First-principles data

When GaGe6As (I-42m) is calculated with HSE, the computed E_gap is 0.61 eV.
When SnTa2O6 (Cm) is calculated with r²SCAN, the magnetic moment is 0.00 Bohr magnetons per atom.
When antimony tribromide (R-3c, rhombohedral) is calculated with r²SCAN, the theoretical density is 4.53 g/cm^3 and the cohesive energy of the solid is 2.25 eV per atom. Experimentally, SbBr3 (phase not stated) has a density of 4.35 g/cm³ (298 K) and a cohesive energy of 2.25 eV per atom (heats of formation).
When Fe8GeTe7 (P4mm, tetragonal) is calculated with r²SCAN, the maximum on-site magnetic moment is 3.06 μB, the magnetic polarization J is 0.00 T, the modulus of the electron spin polarization P(EF) is 0.00 % and the energy of the lowest non-ferromagnetic order relative to the ferromagnetic state is -135 meV per magnetic atom.
When the (110) PtZn4 surface (Im-3m, cubic) is calculated with r²SCAN, the surface formation energy is 1.11 J m⁻².
When Cl3Cu5S2 (P3m1, trigonal) is calculated with r²SCAN, the minimum ħω_p over polarizations is 0.24 eV, the ratio of the two largest principal plasma energies (smaller/larger) is 1, the solar absorptivity of a planar surface is 64 %, the luminous transmittance in daylight (200 nm film) is 20 %, the negative of the ratio of the real to the imaginary part of the permittivity at 555 nm is 0.00 and the spectral reflectance at 555 nm is 6 %.
When Pt2Au4Al (I4/mmm) is calculated with r²SCAN, the magnetic moment is 0.00 Bohr magnetons per atom.
We ran r²SCAN on NbS (P-6m2) and found that its bulk modulus is 189 GPa.